[PBE0-D3(BJ)//ωB97X-D3(BJ)] gas-phase dissociation Al(OH)(Me-amd)2 → Al(Me-amd)2 + OH, Me-amd: N,N'-dimethylacetamidinato (remark: not checked against measurements): bond cleavage energy at 0 K = 5.42 eV
[RPBE//rev-vdW-DF2] Zr(MeCp)2(CH3) adsorbed on Si-terminated ZrSi2(021) (axes c < a < b) (remark: the same calculation in rev-vdW-DF2 missed its lab check): formation energy, ΔE_form, using solid Zr, CH4 gas and H2 gas as references = 13.50 eV
[RPBE] bulk diffusion of Co in Ru (remark: the same calculation in r2SCAN missed its lab check): activation energy for diffusion (including any defect formation energy) = 4.58 eV
[LAK on r²SCAN geometries] a-In–Ga–Zn–O with cation ratio In:Ga:Zn = 1:1:2, Ga atom (bonded to 5 O; 3.72 Å from the defect) at interstitial H (charge -1; as a hydroxyl; nearest metals Zn at 2.4 Å, Zn at 2.5 Å, Zn at 2.6 Å, Zn at 2.7 Å and In at 2.8 Å) (remark: such values missed their lab check; a learned potential made the glass; it may ionize in a larger cell; metals trap two of the electrons, and in HSE06 such forms are almost never as stable as charge +1): ⁷¹Ga NMR quadrupolar coupling parameter C_Q = -19.1 MHz
[r2SCAN meta-GGA] monoclinic HfO2, nitrogen–nitrogen complex (N_{O}–N_{O}), on the O site with 4 Hf neighbours at a mean 2.20 Å and the O site with 4 Hf neighbours at a mean 2.20 Å, net spin 1 μB at charge -1 and 0 μB at charge -2, in a metastable form at charge -2 (remark: one charge is never the lowest (negative U); the pair isn't bound at some charges): generalized coordinate change ΔQ, charge states -1/-2 = 2.67 amu^½ Å, maximum atomic displacement between charge states -1 and -2 = 0.11 Å
[HISS] Ga dangling bond (backed by three N) after Br addition, near the interface of SiO2 on the polar faces of GaN, 0.7 Å into the GaN from interface 1, the Ga face, (0001), of GaN against SiO2 (remark: one site in one model; the site was built around H, so may be tight; a lower structure may be missing; the passivant also bonds to other atoms; a nearby site is lower; a lower state of another sort isn't counted; not checked against measurements): binding energy of Br relative to a free Br atom (positive if bound), charge state +1 before and after binding = 0.40 eV
[r²SCAN+rVV10//rev-vdW-DF2] step from cyclo[C(CHCHO)CHCHCHCH]* and O* (initial state) to cyclo[C(CHCO)CHCHCHCH]* and OH* (final state) on the Rh(100) facet (remark: not checked against measurements): reaction energy at infinite separation of the adsorbed species = -0.08 eV
[r2SCAN meta-GGA] Nb4N3 (space group I4/mmm), Ir on N's site, the lowest of the inequivalent sites (remark: not checked against measurements): defect formation energy of dissolved Ir, chemical potentials set by bulk Ir and N2 = 7.02 eV
[HSE06 hybrid DFT] orthorhombic perovskite PbZrO3 (space group Pbam), boron dopant on a zirconium site (B_{Zr}): nearest-neighbour B–O distance, charge state +1 = 1.39 Å, B dopant offset from the lattice site at q = +1 = 1.19 Å, nearest-neighbour B–O distance, charge state -1 = 1.39 Å, B dopant offset from the lattice site at q = -1 = 1.16 Å, nearest-neighbour B–O distance, charge state -5 = 1.36 Å, B dopant offset from the lattice site at q = -5 = 1.35 Å
[r²SCAN+rVV10//rev-vdW-DF2] the reaction CH2CHCH(CH2)O* → CH2CHCHCH2* + O* on Ir(100) (remark: not checked against measurements): reaction energy at infinite separation of the adsorbed species = -0.58 eV
[RPBE] PtSi (space group Pnma), MnP-type structure, axes b < a < c, in shear on (101) along [010], other stresses relaxed (remark: in r2SCAN the structure is unstable, or nearly so, even before it's strained): true shear stress at a shear strain of 1.4% = 0.82 GPa, true shear stress at a shear strain of 3.5% = 2.00 GPa, true shear stress at a shear strain of 7% = 3.70 GPa, true shear stress at a shear strain of 10.5% = 4.92 GPa, true shear stress at a shear strain of 14% = 5.51 GPa, true shear stress at a shear strain of 15.8% = 5.61 GPa
[ωB97X-D3(BJ)] transition state for the gas-phase protolysis reaction SiCl(CH3)2(NH2) + NH3 → SiCl(CH3)(NH2)2 + CH4, singlet path: absolute value of the imaginary frequency = 1432 cm⁻¹, length of the additional Si-H bond between the two reactants = 1.89 Å, Mayer bond order (MBO) of the additional Si–H bond linking the reactants = 0.15, net charge of the first reactant fragment from Hirshfeld population analysis = -0.19 e
[HSE06 hybrid DFT] HfZrO4 (space group Pc), C on O's site next to Mg on Hf's site, polar orthorhombic phase, Hf and Zr in alternate (001) planes, charge -1, spin 1/2, on the O site with 2 Hf and 1 Zr at a mean 2.11 Å, about C1 symmetry, nucleus: Hf with 6 O at 2.10 to 2.38 Å and 1 C at 2.21 Å, 2.21 Å from the atom with the most spin: Voronoi spin population of the atom = 0.050 electrons, local s-channel spin population (PAW-sphere projection) = 0.003 electrons, local p-channel spin population (PAW-sphere projection) = 0.004 electrons, d contribution to the site's PAW-sphere spin magnetisation = 0.040 electrons
[r²SCAN + one-dimensional multiphonon theory with HSE06 coupling] monoclinic ZrO2 (space group P2_1/c), cadmium dopant on a zirconium site (Cd_{Zr}), net spin 1 μB at charge -1 and 0 μB at charge -2 (remark: one charge is never the lowest (negative U); the host also self-traps holes; from an extrapolated curve; near or past the s-wave limit, so it only shows fast capture; such values missed their lab check badly, and real capture can be far faster): hole trapping cross-section at room temperature, direct multiphonon mechanism, trap charge -2 before capture = 4.1e-14 cm²
[r2SCAN meta-GGA] amorphous InGaZnO4 of low density (4.75 g/cm³), In atom (with a share of the trapped electrons; neighbours O at 2.07, 2.30 and 2.31 Å; nearest metal In at 2.80 Å; 1.41 Å from the defect) at an O vacancy with one H 3.0 Å away (charge -1; as H on metal; the missing O was bonded to 2 In and 1 Zn; the metals nearest to the vacant site are In at 1.4 Å, In at 2.4 Å, Zn at 2.6 Å, Ga at 3.1 Å and In at 3.7 Å) (remark: a learned potential made the glass; metals trap two of the electrons, and in HSE06 such forms are almost never as stable as charge +1): additional s electron count in the atom's sphere compared with its defect-free value = 0.20
[HISS] a C vacancy near the interface of SiO2 on the polar faces of 4H-SiC (model 3), 3.2 Å into the 4H-SiC from interface 2, the C face, (000-1), of 4H-SiC against SiO2, at a site bonded to 4 Si (remark: one site in one model; a metastable level in HSE06; a nearby site is lower; a lower state of another sort isn't counted; the same calculation in HSE06 missed its lab check): thermodynamic charge-state transition energy (+2/+1) measured from the valence band top of 4H-SiC = 1.67 eV
[RPBE//rev-vdW-DF2] surface reaction Si2Cl6(ads) → 2 SiCl3(ads) on Si-terminated C54-TiSi2(111) with 1.7 C6H6 per nm² coadsorbed, 1.82 nm² cell (remark: only an estimate, as no saddle converged): apparent activation barrier, referenced to the gas-phase reactant = 1.72 eV
[DD-r²SCAN] sphalerite (ZnS), silver–sodium complex (Ag_{Zn}–Na_{Zn}), in its lowest form at each charge (remark: the pair may not be bound; not checked against measurements): minimum eigenvalue of the elastic dipole tensor P(q = -2), electron chemical potential at the VBM (positive for a defect that expands the host) = 8.4 eV, intermediate principal value of the elastic dipole tensor (positive = expansive) for charge state -2, Fermi level at the VBM = 10.4 eV, P1 in the -2 charge state for EF = Ev (elastic dipole principal values ordered P1 ≥ P2 ≥ P3, positive for dilatation of the crystal) = 10.5 eV
[PW6B95-D3(BJ)//ωB97X-D3(BJ)] prereactive complex in the gas-phase abstraction reaction of Br atoms with AlH(CH3)2 forming Al(CH3)2 and HBr, doublet (remark: not checked against measurements): enthalpy at 298 K with respect to the infinitely separated reactants = -131.5 kJ mol⁻¹
[PBEsol (partly with r²SCAN force constants) + T-matrix and Boltzmann transport] ZnO, boron dopant on an oxygen site (B_{O}), charge +3, B relaxed off the site, like an interstitial beside a vacancy, no free-carrier scattering, 1e20 defects/cm³, averaged over directions (remark: the same calculation in r2SCAN missed its lab check on dopants that give free carriers; from a small supercell, whose images affect the defect strongly; the force constants are rough): lattice thermal conductivity at room temperature with defect scattering from the mass difference only = 46.3 W/m·K
[rev-vdW-DF2] reaction Ni2Al3(s) + Ni(EtCp)2(g) → 3 NiAl(s) + 19/2 C(s) + 9/2 CH4(g) (remark: this method missed its lab check, putting depositions too far uphill): electronic energy of reaction = -6.59 eV, Gibbs free energy of reaction at 200 °C and 1 bar partial pressure of each gas = -8.70 eV, Gibbs free energy of reaction at 300 °C and 1 bar partial pressure of each gas = -9.09 eV, Gibbs free energy of reaction at 400 °C and 1 bar partial pressure of each gas = -9.46 eV
[r2SCAN meta-GGA] 3.12 cat.% Sr-doped tetragonal HfO2 (P42/nmc) with 1.56% compensating plus 3.12% uncompensated vacancies on the O sites, stress-free, one quasi-random Hf31SrO61 cell (remark: not checked against measurements; the tetragonal cell is distorted, and is tetragonal only on average): shortest edge length of the pseudo-cubic unit cell = 5.084 Å, length of the middle pseudocubic axis = 5.094 Å, longest pseudocubic lattice constant = 5.158 Å
[r2SCAN meta-GGA] interstitial Zn in amorphous SiOCN containing 11% H, charge 0, mean over cells' lowest sites (remark: not checked against measurements; the glass is a bond-switching model): formation energy in the Zn-rich limit (bulk Zn reference) = 0.46 eV, solution energy (atomic Zn reference) = -1.02 eV
[rev-vdW-DF2//r²SCAN+rVV10] H-terminated C(001)-2×1 diamond, neutral Si atom on C's site, 1.01 nm² cell (remark: r2SCAN+rVV10 missed its lab check): ΔE(9→top), negative when favorable = -3.14 eV, ΔE(9→2), negative when favorable = -2.00 eV, ΔE(9→3) between dimer rows, negative when favorable = -1.80 eV, ΔE(9→3) under a dimer row, negative when favorable = 0.20 eV, segregation energy from the ninth to the fourth atomic layer (between the dimer rows), negative if favourable = -1.03 eV, segregation energy from the ninth to the fourth atomic layer (under a dimer row), negative if favourable = 0.75 eV
[DFT (PBEsol)] 5-atom Mg cluster on the β-Si3N4(10-10) surface with NH2 and NH groups at 4.5 and 4.5 per nm², respectively, lowest form found, unreacted with the surface (remark: the same calculation in r2SCAN+rVV10 missed its lab check): energy released per atom when isolated adatoms aggregate into the cluster (positive if exothermic) = 0.56 eV, energy per atom above the bulk-metal reference = 0.90 eV, E_bind per atom, free-atom reference (positive = stable) = 0.82 eV, binding energy relative to separate adsorbed clusters of 3 and 2 atoms (positive if bound) = 1.37 eV
[DFT (PBEsol)] clean Σ9 (114)[1-10] symmetric tilt boundary of fcc Cu, pulled along its normal at 0 K with the lateral lattice held, 54-site bicrystal 2.5 Å across at its narrowest with boundaries 12 Å apart, 450 eV cutoff, strain counted from the clean bicrystal's length, tension positive (remark: a lower structure of the boundary may exist; the cell's two boundaries interact): normal stress at 0% strain = 0.7 GPa, normal stress at 3% strain = 6.1 GPa, normal stress at 6% strain = 10.1 GPa
[ωB97M-V//ωB97X-D3(BJ)] SiF4 + HBr → SiBrF3 + HF (gas-phase protonolysis): enthalpy of reaction at 298 K = 64.6 kJ mol⁻¹, reaction free energy ΔG at 100 °C and 1 bar = 60.7 kJ mol⁻¹, reaction free energy ΔG at 200 °C and 1 bar = 59.5 kJ mol⁻¹, reaction free energy ΔG at 300 °C and 1 bar = 58.2 kJ mol⁻¹, reaction free energy ΔG at 400 °C and 1 bar = 56.9 kJ mol⁻¹
[r²SCAN with a full core hole] a-In-Zn-O (cation ratio In:Zn = 1:2), O atom (of those within 4 Å) whose 1s level changes most at an O vacancy (charge +2) (remark: such values missed their lab check; a learned potential made the glass; some sites aren't minima in HSE06; some sites include a lasting rearrangement of the glass): center of gravity of the O K-edge absorption between 528 and 548 eV, averaged over the 3 sites with 2 In and 1 Zn nearest neighbors (1 eV broadening, calibrated against the experimental ZnO peak) = 538.42 eV, center of gravity of the O K-edge absorption between 528 and 548 eV, averaged over the 8 sites with 2 In and 2 Zn nearest neighbors (1 eV broadening, calibrated against the experimental ZnO peak) = 538.30 eV, center of gravity of the O K-edge absorption between 528 and 548 eV, averaged over the 10 sites with 1 In and 3 Zn nearest neighbors (1 eV broadening, calibrated against the experimental ZnO peak) = 538.41 eV, centre of gravity of the oxygen K-edge absorption spectrum over 528–548 eV, with 1 eV broadening and calibration to the measured peak of ZnO, averaged across the 5 sites with 4 Zn as bonded neighbours = 538.49 eV, avg. O K-edge XAS ΔE_onset (31 sites, ref. same atom without defect) = -0.19 eV, ΔE_onset (O K-edge XAS, same atom with defect minus without, min over 31 sites) = -1.05 eV
[r2SCAN meta-GGA] argutite (GeO2), tungsten at an interstitial site (W_{i}), in the lowest form on its migration path (remark: a rival form or path lies close; not checked against measurements): Ω_rel for q = +3 with EF at the valence-band maximum = 31.0 Å3, relaxation volume at charge +3, Fermi level at the bottom of the conduction band = 55.7 Å3
[r2SCAN meta-GGA] AuAl2 (space group Fm-3m), cobalt diffusion by exchange with a vacancy, on Al's site, paired with a vacancy of Al (remark: not checked against measurements): binding energy of the solute–vacancy pair (positive values mean binding) = 0.31 eV
[HISS] trivalent Si center back-bonded to two Si atoms and one O atom near the Si(001)/Al2O3 interface, 0.6 Å into the Si from interface 1, the upper (001) face of Si against Al2O3, total charge 0, reaction: among the atoms of Si-H + HCl, a step that breaks Si-H and O-H and forms Si-Cl, Al-O and H-H (remark: one path at one site in one model; a more direct path may be much lower; not checked against measurements): activation barrier in the forward direction = 1.37 eV
[RPBE//rev-vdW-DF2] dissociation of adsorbed WCl5 into adsorbed WCl4 and Cl on W-covered, Si-terminated tetragonal WSi2(112) (18.5 W nm⁻²), 1.24 nm² cell (remark: an adsorbed state may be short-lived; it may split as it lands; the layer is metastable; the saddle is mainly another motion than the bond's breaking; further bonds break past the saddle): forward barrier Ea,fwd, referenced to the adsorbed reactant = 0.10 eV